According to scalar-relativistic PBE0, the H–In pair (neutral atoms, isolated) (most stable electronic state found, E = 0 for the dissociated atoms) (remark: not checked against measurements) has a V(r = 0.05 Å) of 9180.8 eV, a V(r = 0.07 Å) of 5733.0 eV, a V(r = 0.1 Å) of 3332.8 eV, a V(r = 0.125 Å) of 2302.7 eV, a V(r = 0.15 Å) of 1675.0 eV and a V(r = 0.2 Å) of 993.4 eV.